PET-MAD-S 1.6 (machine-learned potential) run on RbKGeAs₂ (space group No. 46) finished: shear modulus (Hill average) = 10.04 GPa, Young's modulus (Hill average) = 25.95 GPa, highest zone-centre vibration of the computed cell = 270.9 cm⁻¹, energy of mixing from Rb2GeAs2 and K2GeAs2 in the Ibam structure = 3.002 meV/atom, Poisson's ratio (Hill average) = 0.293, longitudinal speed of sound in a polycrystal = 3.110 km/s
DFT (LDA) run on Cu2SiTe3 (space group Imm2) finished: density of states within about 0.2 eV of the Fermi level = 0.140 states/eV per atom
DFT (r2SCAN) run on Rh₅W₃ (space group No. 38), under 3 GPa finished: lattice constant a = 4.377 Å, lattice constant b = 5.448 Å, lattice constant c = 9.535 Å, density = 15.57 g/cm³, mean distance to the nearest neighbour = 2.688 Å, shortest distance from W to its first shell of neighbours = 2.683 Å
DFT (PBEsol) run on SnIn₂CuAu₂ (space group No. 160) finished: volume = 21.6 Å³ per atom
DFT (PBEsol) run on Ta₃MgB₈ (space group No. 191) finished: lowest optical phonon at the zone centre (negative if imaginary) = 87.09 cm⁻¹, resistivity from phonons at 300 K (in the basal plane) = 15.09 μΩ cm, resistivity from phonons at 300 K (along c) = 29.74 μΩ cm, electron-phonon coupling constant λ = 0.549, electrons' mean free path at 300 K = 7.346 nm
hybrid DFT (HSE06) run on AlPd3 (space group Pm-3m) finished: density of states within about 0.2 eV of the Fermi level = 0.563 states/eV per atom, mean Fermi velocity = 4.578 10⁵ m/s
hybrid DFT (HSE06) run on RhNb (space group No. 123), -0.8% (100) biaxial strain finished: density of states within about 0.2 eV of the Fermi level = 0.679 states/eV per atom, mean Fermi velocity = 7.199 10⁵ m/s, energy relative to the unstrained cell = 3.386 meV/atom, mean in-plane stress, positive in tension = -4.436 GPa
DFT (LDA) run on ZnZr₂Ag₂ (space group No. 139) finished: formation energy = -0.16 eV per atom